Computed values

Q: What does DFT (r2SCAN) give for the (011) surface of Hf6TcFe5 (space group Immm) (no spin)?
A: The surface energy is 2.85 J/m².

Task: estimate the DFT (r2SCAN) result for a (001) slab of SnNiMgO₄ (space group #91) (remark: may be polar).
Answer: surface energy 1.55 J/m²

Q: What does DFT (r2SCAN) give for the (031) surface of YMnAl (space group Imma)?
A: The surface energy is 1.46 J/m².

Q: What does DFT (r2SCAN) give for a (001) slab of Al₂Ti₆N (space group #139)?
A: The surface energy is 1.91 J/m².

Task: estimate the DFT (r2SCAN) result for a (100) slab of Al₄Ga₂O₉ (space group #12).
Answer: surface energy 0.82 J/m²

Task: estimate the DFT (r2SCAN) result for a (001) slab of orthorhombic calcium ferrate(IV).
Answer: surface energy 1.21 J/m²

Task: estimate the DFT (r2SCAN) result for the (0001) surface of Sc3Fe7B2 (space group R-3m).
Answer: surface energy 2.36 J/m²

Task: estimate the DFT (r2SCAN) result for the (01-3) surface of Mg6Ni (space group P-1) (no spin).
Answer: surface energy 0.82 J/m²

Task: estimate the DFT (r2SCAN) result for a (100) slab of MnCd₆O₈ (space group #225).
Answer: surface energy 0.78 J/m²

Task: estimate the DFT (r2SCAN) result for a (103) slab of Al₄FeMn₃ (space group #123).
Answer: surface energy 1.71 J/m²

Task: estimate the DFT (r2SCAN) result for a (201) slab of Zr₄YN₄ (space group #12).
Answer: surface energy 1.56 J/m²

Q: What does DFT (r2SCAN) give for the (210) surface of MgAl2SiN4 (space group Pmn21)?
A: The surface energy is 2.34 J/m².